Compound, Case, Method, Remark, "log₁₀(r(oxidised TiN)/r(SiO2)), T = 150 °C", "log₁₀(r(oxidised TiN)/r(SiO2)), T = 250 °C", "log₁₀(r(oxidised TiN)/r(SiO2)), T = 350 °C"
"TiN(111) with a full O layer on the sites of the next N layer and one third of the O terminated by H, versus amorphous SiO2 (4.1 OH/nm²)", "initial uptake of dimethylbis(methylcyclopentadienyl)hafnium with no inhibitor, precursor pressure at the surface 10 Pa", transition-state theory on r2SCAN+rVV10 (no better than guessing on published processes), "this method missed its lab check on sticking probabilities; first steps on ideal surfaces, not a film's selectivity; one patch of a glass that a learned potential made; the slab has a lower form; this approach missed its lab check on selectivity; uptake on oxidised TiN may be too high", -0.5, -0.3, -0.1